{"compound": "SiH4 adsorbed on the bare (111) facet of Ni", "system": "coverage 1.20 per nm², reacted: split into SiH3 (on Ni) and H (on Ni), 1 Si-H bond opened", "method": "vdW-DF2", "shortest bond from adsorbate Si to surface Ni [Å]": 2.24}
{"compound": "Si2H6 adsorbed on Ni/Si-terminated NiSi(111)", "method": "rev-vdW-DF2", "remark": "some starts fell apart, so it may be short-lived", "shortest bond from adsorbate Si to surface Ni [Å]": 2.34, "shortest bond from adsorbate Si to surface Si [Å]": 2.82, "shortest bond from adsorbate H to surface Ni [Å]": 1.59, "longest Si-H bond length within the adsorbate [Å]": 1.70, "Si-Si bond length within the adsorbate [Å]": 2.36}
{"compound": "SiH2N(CH3)2 adsorbed on Ni-terminated δ-Ni2Si(100) (axes b < a < c)", "method": "rev-vdW-DF2", "shortest bond from adsorbate Si to surface Ni [Å]": 2.22, "shortest bond from adsorbate H to surface Ni [Å]": 1.60, "C-N bond length within the adsorbate [Å]": 1.46, "N-Si bond length within the adsorbate [Å]": 1.71, "Si-H bond length within the adsorbate [Å]": 1.69}